| crystal | case | method | remark | result |
|---|---|---|---|---|
| H/Si(001)-(2×1) surface subjected to −3.0% in-plane biaxial strain | neutral Bi atom on Si's site, 2.22 nm² cell | r2SCAN+rVV10 | this method missed its lab check; a state is metallic, and so sensitive to the k-mesh | second-layer segregation energy relative to the ninth layer, negative if favourable -0.19 eV; segregation energy, ninth to third atomic layer between the dimer rows, negative values favorable -0.08 eV; ΔE_seg, 9th-to-3rd-layer under-row site, negative = favorable 0.06 eV; E_seg from layer 9 to layer 4 between dimer rows, negative if favourable -0.14 eV; E_seg(9→4, under a dimer row), negative if favourable 0.19 eV; E_seg from layer 9 to layer 6, negative if favourable 0.01 eV |
| clean Si(001)-2×1, with its top layer of P | neutral S atom on Si's site, 2.36 nm² cell | RPBE//r2SCAN+rVV10 | r2SCAN+rVV10 missed its lab check; includes a rearrangement of the surface; may include the trapping of the dopant's carrier | energy of the atom in the second layer relative to the ninth layer -0.57 eV; third-layer segregation energy between the dimer rows, referenced to the ninth layer, negative if favourable -0.06 eV |
| clean Si(001)-2×1, with its top layer of P | neutral Te atom on Si's site, 2.36 nm² cell | RPBE//r2SCAN+rVV10 | r2SCAN+rVV10 missed its lab check | energy of the atom in the second layer relative to the ninth layer -1.21 eV; third-layer segregation energy between the dimer rows, referenced to the ninth layer, negative if favourable -0.31 eV; E(layer 3, under a dimer row) − E(layer 9) -0.07 eV; energy change on moving the atom from the ninth to the fourth layer, beneath a dimer row 0.33 eV; segregation energy from layer 9 to layer 6, negative if favorable -0.01 eV |
| clean arsenic-terminated silicon (001) surface, 2×1 | neutral Te atom on Si's site, 2.36 nm² cell | RPBE//r2SCAN+rVV10 | r2SCAN+rVV10 missed its lab check | energy of the atom in the second layer relative to the ninth layer -0.86 eV; third-layer segregation energy between the dimer rows, referenced to the ninth layer, negative if favourable -0.14 eV; energy change on moving the atom from the ninth to the fourth layer, beneath a dimer row 0.37 eV; segregation energy from layer 9 to layer 6, negative if favorable -0.01 eV |
| Ge(001)-2x1:Cl | neutral S atom on Ge's site, 1.28 nm² cell | rev-vdW-DF2//r2SCAN+rVV10 | r2SCAN+rVV10 missed its lab check | energy of the atom in the second layer relative to the ninth layer -0.46 eV; energy change on moving the atom from the ninth to the fourth layer, beneath a dimer row -0.05 eV; segregation energy from layer 9 to layer 6, negative if favorable -0.03 eV; energy of segregation from the ninth to the first atomic layer, with the Cl of that site evolved as ½ Cl2 gas, negative when favourable 0.15 eV |